Calculated properties

compound & space group & system & theory & remark & result \\
\hline
WCu7 & Fm-3m & - & r2SCAN+rVV10 & doubtful: a missing or small moment may come from starting with too little spin, or none & DOS within ~0.2 eV of E_F 0.956 states/eV per atom \\
Au₃BiTe₄ & I4/mmm & - & DFT-HSE06 & doubtful & DOS within ~0.2 eV of E_F 0.441 states/eV per atom \\
Ti₄CrN₅ & I4/mmm & - & DFT-PBEsol & - & DOS within ~0.2 eV of E_F 0.358 states/eV per atom; spin polarisation of the electronic states near the Fermi level -13.89 %; largest on-site spin moment 2.189 μ_B \\
Mo₂VSe₄Te₂ & P3m1 & - & rev-vdW-DF2 & - & DOS within ~0.2 eV of E_F 0.265 states/eV per atom; spin polarisation of the electronic states near the Fermi level -26.91 %; largest on-site spin moment 0.759 μ_B \\
ZrTiV₃Ni & R3m & - & r2SCAN+rVV10 & - & DOS within ~0.2 eV of E_F 0.916 states/eV per atom \\
D019 V3Sn & P63/mmc & -1.5% biaxial strain in the (0001) plane & WC & - & DOS within ~0.2 eV of E_F 1.417 states/eV per atom \\
Cu₂AuSn & P4/mmm & - & LDA (VWN) & - & DOS within ~0.2 eV of E_F 0.305 states/eV per atom \\
RhCuPt₃ & I4mm & - & DFT (LDA) & - & DOS within ~0.2 eV of E_F 0.744 states/eV per atom \\